monoclinic Y$_3$ZrTi$_2$N$_6$ (C2/m) | AM05 (remark: doubtful: it includes the strain energy of another functional's geometry) | enthalpy of mixing ΔH$_{mix}$ from the R$\bar{3}$m end members YTiN$_2$ and YZrN$_2$: 14.85 meV atom⁻¹